Compound; Case; Functional; Remark; Segregation energy from the fifth atomic layer to a threefold site in the top atomic layer (negative if favorable) [eV]; Segregation energy from the fifth to the third atomic layer (negative if favorable) [eV]
H-terminated GaN(000-1); neutral S atom on N's site, H coverage of 3/4 monolayer, surface supercell of 1.05 nm²; RPBE//r2SCAN+rVV10; "r2SCAN+rVV10 missed its lab check; its electronic state is in doubt; the polar slab has an unscreened field"; -1.69; -0.29